- reduced-density amorphous InGaZnO4 (ρ = 5.24 g cm⁻³), Zn atom (bonded to 5 O; 2.97 Å from the defect) at interstitial H (charge -1; as a hydroxyl; nearest metals Ga at 2.6 Å, In at 2.7 Å, In at 2.7 Å, In at 2.9 Å and Zn at 3.0 Å): HSE06 on r2SCAN geometries (remark: such values missed their lab check; a learned potential made the glass; metals trap two of the electrons, and in HSE06 such forms are almost never as stable as charge +1; includes a lasting rearrangement of the glass) electric quadrupole interaction constant C_Q(⁶⁷Zn) 9.5 MHz
- polycrystalline C11b WSi2 interconnect line with a 1 nm nonconducting liner, trench twice as deep as wide, 295 K, diffuse walls, grain length three times the conductor's width: PBEsol + a Boltzmann-Landauer line model (remark: not checked against measurements; some of the line model's inputs missed their lab checks; the grain boundaries' resistance may depend on the cell; the grain boundaries' resistance may not be converged; another form of a grain boundary would change it) R_line per unit length at trench CD = 12 nm 4440 Ω/μm
- zinc blende Ge0.5Si0.5, Ba substituting for Si (Ba(Si)): r2SCAN with HSE06 band edges (remark: not converged with the cell's size) acceptor ionization energy (-/0) 0.75 eV, trap depth Ec − Et (-/0) 0.34 eV
- gas-phase ion-pair formation e⁻ + GaMe(nBu) → Ga(nBu)⁺ + CH3⁻ + e⁻: B2GP-PLYP-D3(BJ)//ωB97X-D3(BJ) (remark: not checked against measurements) thermochemical reaction threshold ΔE(0 K) 8.63 eV
- Pca2₁ Hf0.5Zr0.5O2 with an uncompensated oxygen-vacancy concentration of 3.12% of the O sublattice, coherently strained (111) film, 0% biaxial, disorder represented by one Hf16Zr16O62 quasirandom cell, single ferroelectric domain, 1-axis long, 3-axis parallel to the fluorite-referenced polarization: PBEsol (remark: not checked against measurements) piezoelectric tensor element e33 -1.77 C/m2, piezoelectric tensor element e31 -1.34 C/m2, piezoelectric tensor element e32 -1.51 C/m2, piezoelectric tensor element e15 -0.21 C/m2, piezoelectric tensor element e24 0.72 C/m2
- Ru(0001) with 6.0 Cl per nm² on its terrace, etch step *RuO3 + *Cl → RuO3Cl(g) (the Ru is an adatom, and takes Cl from the terrace), 1.01 nm² cell: RPBE//r2SCAN+rVV10 (remark: not checked against measurements; the open-shell product is less sure) overall reaction energy to the desorbed products 2.84 eV, product desorption energy from the most stable adsorption geometry found 2.73 eV
- gas-phase dissociative electron attachment e⁻ + AlHMe2 → AlHMe + CH3⁻: r2SCAN-D4//ωB97X-D3(BJ) (remark: not checked against measurements) thermochemical reaction threshold ΔE(0 K) 3.38 eV
- cyclo[CCCH(O)CHCHCH]_ad → CHCHCHCCCHO_ad on the (110) surface of Mo: optB88-vdW//rev-vdW-DF2 (remark: the same calculation in rev-vdW-DF2 missed its lab check) ETS − EIS, with the adsorbed reactant as initial state 0.91 eV